- gaseous AlMe(SiMe3), name: methyl(trimethylsilyl)aluminium: G0W0@ωB97X-D3(BJ)//ωB97X-D3(BJ) (remark: not checked against measurements) BE of occupied level 7 (levels counted from the highest, degeneracies grouped) 13.6 eV, BE of occupied level 8 (levels counted from the highest, degeneracies grouped) 13.8 eV, BE of occupied level 9 (levels counted from the highest, degeneracies grouped) 14.3 eV, BE of occupied level 10 (levels counted from the highest, degeneracies grouped) 14.6 eV, BE of occupied level 11 (levels counted from the highest, degeneracies grouped) 15.5 eV, BE of occupied level 12 (levels counted from the highest, degeneracies grouped) 21.9 eV